CaIrIn (No. 62) was studied in vdW-DF-cx, where its ΔHf equals -0.4 eV/atom. Cd2Fe2Ge2N (C2/m) was studied in PBEsol, where its ΔHf equals 0.1 eV/atom. Within AM05, ordered Y2Hf1.5Ti1.5O9 (No. 8) (remark: doubtful: it includes the strain energy of another functional's geometry) is found to have a ΔHf of -3.3 eV/atom. TiNbF6 (No. 225) was studied in SevenNet-0 (machine-learned potential), where its ΔHf equals -3.0 eV/atom. Al2B2P3N (No. 156) was studied in HSE06 (remark: doubtful: it includes the strain energy of another functional's geometry), where its ΔHf equals -0.5 eV/atom. KSbI4 (No. 12) was studied in HSE06+D3(BJ), where its ΔHf equals -1.1 eV/atom. RbMg2Zn2As3 (P-4m2) was studied in PBEsol, where its ΔHf equals -0.5 eV/atom. Within PET-MAD-S 1.6 (machine-learned potential), Cs2HfF4I2 (I4/mmm) is found to have a ΔHf of -3.0 eV/atom. MnFe2Pt2Ni5 (No. 123) was studied in PBEsol, where its ΔHf equals 0.0 eV/atom. Within PBEsol, ordered CsBaP0.5As0.5 (No. 99) is found to have a ΔHf of -0.7 eV/atom. BaSr2Li4 (No. 71) was studied in LDA (remark: doubtful: it includes the strain energy of another functional's geometry), where its ΔHf equals 0.1 eV/atom. Ru3Co2Al5 (No. 166) was studied in PBEsol, where its ΔHf equals -0.6 eV/atom. Within HSE06, Hf2Ti4NiSb (Pm) is found to have a ΔHf of -0.2 eV/atom. Within SCAN, TaMo2Si3C6 (No. 156) (remark: doubtful: it includes the strain energy of another functional's geometry) is found to have a ΔHf of 0.2 eV/atom. Within GAM, Na2AgBiS4 (No. 85) (P-4 ordering, 33% unlike pairs) (remark: doubtful: it includes the strain energy of another functional's geometry) is found to have a ΔHf of -0.2 eV/atom. Within r²SCAN, SnGeSi10 (No. 156) is found to have a ΔHf of 0.1 eV/atom. CoMnS3 (No. 11) was studied in r²SCAN (remark: doubtful: it includes the strain energy of another functional's geometry), where its ΔHf equals -0.6 eV/atom. Ga8N2AsP3Sb2 (No. 5) was studied in SevenNet-0 (machine-learned potential), where its ΔHf equals -0.1 eV/atom. Y2CoIr2Pd (No. 12) was studied in r²SCAN (remark: not the ground state), where its ΔHf equals -0.7 eV/atom. TiHfCN (No. 160) was studied in HSE06 (remark: doubtful: it includes the strain energy of another functional's geometry), where its ΔHf equals -1.5 eV/atom. Within PBEsol, CoAgCu6 (P2/m) is found to have a ΔHf of 0.1 eV/atom. ZrCu4Mg (F-43m) was studied in HSE06, where its ΔHf equals -0.1 eV/atom. Au2ZnO4 (Fd-3m) was studied in PBEsol, where its ΔHf equals -0.1 eV/atom. Within LDA, Ge3STe2 (No. 8) (remark: doubtful: it includes the strain energy of another functional's geometry) is found to have a ΔHf of -0.1 eV/atom. Hf4NiAs (No. 124) was studied in LDA (remark: doubtful: it includes the strain energy of another functional's geometry), where its ΔHf equals -0.6 eV/atom. CrRh4 (I4/m) was studied in MACE-MPA-0 (machine-learned potential), where its ΔHf equals -0.1 eV/atom. Within HSE06, RbYIn2Br6 (No. 146) is found to have a ΔHf of -1.6 eV/atom. Within MS0, YPd2Sb (No. 194) is found to have a ΔHf of -1.0 eV/atom. In experiments on LaF3 (hexagonal, P-3c1), the formation enthalpy is -1700 kJ/mol, or -4.405 eV/atom (298 K). Within PBEsol+D3(BJ), LaF3 (P63/mmc) is found to have a ΔHf of -4.3 eV/atom. CBr2O4 (No. 33) was studied in HSE06 (remark: doubtful: it includes the strain energy of another functional's geometry), where its ΔHf equals -0.2 eV/atom. Within PET-MAD-S 1.6 (machine-learned potential), Cd5Pb2Se7 (No. 160) is found to have a ΔHf of -0.7 eV/atom. Ca5Li2 (No. 15) was studied in MACE-MPA-0 (machine-learned potential) (remark: doubtful), where its ΔHf equals 0.0 eV/atom.